crystal; case; method; remark; binding energy offset of the aluminum 2p3/2 photoemission peak from the substrate's own peak [eV]
a-Al2O3 (7.2 OH/nm²); "surface Al atom (bonded to 5 O; 1.9 Å below the adsorbate-free surface's top heavy atom) beside intact adsorbed AlMe2(OiPr), at a coverage of 0.90/nm²"; HSE06 ΔSCF on r2SCAN+rVV10 geometries; "its lab check passed, but had no case like this; one small patch, and a learned potential made the glass; the surface is metastable, as it has a lower form; a bond of the surface opens"; 0.67